First-principles data

According to r2SCAN meta-GGA, Rb2BiNbO6 (space group Fm-3m) has an incompressibility of 149 GPa.
At the PET-OMAD-S (machine-learned potential) level, Ge2BiSc3Te8 (space group Pm) shows an incompressibility of 14 GPa.